Calculated properties

Within rVV10, Mo₃SnTe₈ (Pm, no. 6) is found to have an average distance from the Sn site to its 8 nearest neighbors of 3.094 angstrom.
Within r2SCAN, barium hexafluorostannate (BaSnF₆) (P2/m, no. 10) is found to have an average distance from the Sn site to its 8 nearest neighbors of 2.165 angstrom.
Within PBEsol, Pd3PtGe2Sn2 (Pm) is found to have an average distance from the Sn site to its 8 nearest neighbors of 2.833 angstrom.
Se₃SnTe₅W₃ (Pm, no. 6) was studied in r²SCAN+D3(BJ), where its average distance from the Sn site to its 8 nearest neighbors equals 2.976 angstrom.